1. FeIr3Al2 [P-3m1]: HISS cell volume per atom 13.3 Å³ per atom